Computed values

DFT (PBE) gives an atomically thin sheet of SnHf3Se2S6 (+0.75% biaxial strain in its plane) a WF of 6.33 eV.

PBEsol+SOC predicts that an atomically thin sheet of NbInS3 (+1.5% biaxial strain in its plane) (remark: doubtful) has a WF of 4.30 eV.

DFT (PBEsol) predicts that an atomically thin sheet of TiSnS2Se2 (on the lattice of SnGeS2Se2) (remark: doubtful) has a WF of 5.82 eV.

BLYP predicts that an atomically thin sheet of V2GeO2 (remark: doubtful) has a WF of 4.82 eV.

r²SCAN+D4 gives an atomically thin sheet of GaNaSSe (on the lattice of InGaSSe) (remark: doubtful) a WF of 5.50 eV.

DFT (PBE) predicts that an atomically thin sheet of Tl2PbGeTe2 (+2.4% uniaxial strain along a shortest lattice vector, other dimensions held) (remark: doubtful) has a WF of 5.16 eV.

r2SCAN meta-GGA predicts that a sheet of TaMoS2Se2 (+2% biaxial strain in its plane) has a WF of 5.77 eV.

r2SCAN meta-GGA gives an atomically thin sheet of C (+2.4% biaxial strain in its plane) (remark: doubtful) a WF of 4.48 eV.

r2SCAN meta-GGA predicts that an atomically thin sheet of TaS2 has a WF of 6.07 eV.

DFT (PBEsol) gives an atomically thin sheet of VZrHfSe6 (+1% biaxial strain in its plane) (remark: doubtful) a WF of 5.50 eV.

DFT (PBE) gives an atomically thin sheet of ReSSe a WF of 4.30 eV.

MS2 gives an atomically thin sheet of WNbS2Te2 (remark: doubtful) a WF of 4.95 eV.

DFT (PBEsol) gives an atomically thin sheet of NbMoS4 a WF of 6.04 eV.

r2SCAN meta-GGA predicts that an atomically thin sheet of MoSe2 (+3% biaxial strain in its plane) (remark: doubtful) has a WF of 5.53 eV.

DFT (PBE) predicts that an atomically thin sheet of NbCoS4 has a WF of 5.24 eV.

DFT (PBE) gives an atomically thin sheet of SnSeTe (remark: doubtful) a WF of 5.34 eV.

r2SCAN meta-GGA predicts that a sheet of HfVSSe3 has a WF of 5.84 eV.

DFT (PBE) predicts that a sheet of TiSe2 (+1.2% biaxial strain in its plane) has a WF of 5.38 eV.

DFT (PBE) predicts that an atomically thin sheet of NbSSe (remark: doubtful) has a WF of 5.73 eV.

DFT (PBEsol) gives an atomically thin sheet of ordered TiTe1.5S0.5 (remark: doubtful) a WF of 5.04 eV.

r2SCAN meta-GGA predicts that an atomically thin sheet of ZrTe2 (on the lattice of TiTe2) has a WF of 4.88 eV.

LDA+SOC predicts that an atomically thin sheet of WTaTe4 (+1% biaxial strain in its plane) has a WF of 5.09 eV.

DFT-LDA predicts that an atomically thin sheet of VSe2 (remark: doubtful) has a WF of 5.27 eV.

DFT (PBEsol) gives an atomically thin sheet of In2Te3 (on the lattice of Sb2Te3) a WF of 5.44 eV.